DFT results

[r²SCAN] Zn₂CdCs₂O₄ (C2/m): electron effective mass = 0.36 electron masses
[r²SCAN] Rb4IrO5 (I4): electron effective mass = 2.90 electron masses
[r2SCAN+rVV10] Ag₃PTe₄ (Pmn2₁): electron effective mass = 0.12 electron masses
[r2SCAN+rVV10] B₂Cl₄ (Pbca): electron effective mass = 1.60 electron masses
[r²SCAN] EuBa₂O₃Br (P4/nmm): electron effective mass = 7.10 electron masses
[r²SCAN] AlAuHf (F4̄3m): electron effective mass = 0.43 electron masses
[r²SCAN] CuLuBaSe₂S (Cmcm): electron effective mass = 0.50 electron masses
[r2SCAN+U+rVV10] CoCuBr₄ (I4̄): electron effective mass = 7.90 electron masses
[r²SCAN] KSO₃Cl (P3̄m1): electron effective mass = 1.20 electron masses
[r²SCAN] Al2MoO4(SeO3)2 (Pnma): electron effective mass = 11.00 electron masses
[r²SCAN] TlCsCO₃ (C2/m): electron effective mass = 1.20 electron masses
[r2SCAN+rVV10] MgN₂O₆ (P3̄m1): electron effective mass = 1.20 electron masses
[r2SCAN+rVV10] Ge₂O₃ (R3̄): electron effective mass = 1.20 electron masses
[r²SCAN] Rb₂SrSe₂O₆ (R3̄m): electron effective mass = 2.00 electron masses
[r2SCAN+rVV10] SnCaSe₃ (R3̄): electron effective mass = 0.21 electron masses
[r2SCAN+rVV10] RaKCl₃ (R3̄): electron effective mass = 0.48 electron masses
[r2SCAN+rVV10] TmHIBr (R3m): electron effective mass = 0.86 electron masses
[r2SCAN+rVV10] C₉H₁₁Br₂NO₂ (P1̄): electron effective mass = 2.30 electron masses
[r2SCAN+U] Rb3MnO4 (C2): electron effective mass = 7.30 electron masses
[r2SCAN+rVV10] C9H8N4O2S (P-1): electron effective mass = 7.30 electron masses
[r2SCAN+U+rVV10] MnTl₂LiBr₅ (Cmc2₁): electron effective mass = 0.68 electron masses
[r2SCAN+rVV10] BaSe2 (I4/mmm): electron effective mass = 0.94 electron masses
[r2SCAN+rVV10] SnSbF₅ (Pbcm): electron effective mass = 1.40 electron masses
[r2SCAN+U] VOF₂ (P1): electron effective mass = 7.20 electron masses